First-principles data

Task: estimate the HSE result for tetragonal Nb7Au in P4/mmm, tetragonal (pressure: 16 GPa).
Answer: electronic DOS in a window of about ±0.2 eV centered on the Fermi energy 0.608 states/eV per atom

Q: What does BLYP give for orthorhombic CoNiCuAl3 in Amm2, orthorhombic?
A: The electronic DOS in a window of about ±0.2 eV centered on the Fermi energy is 0.466 states/eV per atom.

Q: What does MS1 give for tetragonal NiAl2 in I4/mcm, tetragonal?
A: The electronic DOS in a window of about ±0.2 eV centered on the Fermi energy is 0.387 states/eV per atom.

Q: What does r²SCAN give for ZrTiOSe in P-6m2?
A: The electronic DOS in a window of about ±0.2 eV centered on the Fermi energy is 0.649 states/eV per atom.

Task: estimate the HSE result for rock-salt scandium monoselenide ((001) in-plane biaxial strain of +2%).
Answer: electronic DOS in a window of about ±0.2 eV centered on the Fermi energy 0.502 states/eV per atom, mean Fermi velocity ⟨vF⟩ 8.034 10⁵ m/s, E_strain 11.33 meV per atom and average in-plane stress (tensile positive) 4.141 GPa

Q: What does optB88-vdW give for YPdAs in P-6m2?
A: The electronic DOS in a window of about ±0.2 eV centered on the Fermi energy is 0.391 states/eV per atom and the mean Fermi velocity ⟨vF⟩ is 4.660 10⁵ m/s.

Task: estimate the GGA-PBEsol result for rhombohedral CSi7 in R3m, rhombohedral.
Answer: electronic DOS in a window of about ±0.2 eV centered on the Fermi energy 0.099 states/eV per atom

Task: estimate the HSE result for orthorhombic MoCo2 in Cmcm, orthorhombic.
Answer: electronic DOS in a window of about ±0.2 eV centered on the Fermi energy 0.593 states/eV per atom

Task: estimate the HSE result for trigonal SrYPt2Ga2 in P-3m1, trigonal.
Answer: electronic DOS in a window of about ±0.2 eV centered on the Fermi energy 0.440 states/eV per atom

Task: estimate the HSE result for PtPd in P-6m2.
Answer: electronic DOS in a window of about ±0.2 eV centered on the Fermi energy 1.230 states/eV per atom and mean Fermi velocity ⟨vF⟩ 4.004 10⁵ m/s

Task: estimate the optB88-vdW result for cubic LaAg2Al in Fm-3m, cubic.
Answer: electronic DOS in a window of about ±0.2 eV centered on the Fermi energy 0.474 states/eV per atom and mean Fermi velocity ⟨vF⟩ 5.317 10⁵ m/s

Task: estimate the vdW-DF3-opt1 result for tetragonal Zr2MoRh in P4/mmm, tetragonal.
Answer: electronic DOS in a window of about ±0.2 eV centered on the Fermi energy 0.886 states/eV per atom and mean Fermi velocity ⟨vF⟩ 3.225 10⁵ m/s

Q: What does HLE17 give for tetragonal ordered Cd0.5Zn0.5SnBi2 in I-4, tetragonal (pressure: 4.5 GPa)?
A: The electronic DOS in a window of about ±0.2 eV centered on the Fermi energy is 0.047 states/eV per atom.

Task: estimate the mBEEF result for orthorhombic BaAu2Si in Pmmn, orthorhombic.
Answer: electronic DOS in a window of about ±0.2 eV centered on the Fermi energy 0.509 states/eV per atom

Task: estimate the TM result for tetragonal AuIn2 in I4/mcm, tetragonal.
Answer: electronic DOS in a window of about ±0.2 eV centered on the Fermi energy 0.367 states/eV per atom

Task: estimate the GGA-PBEsol result for TiP-type zirconium monoarsenide (P63/mmc starting geometry).
Answer: electronic DOS in a window of about ±0.2 eV centered on the Fermi energy 0.307 states/eV per atom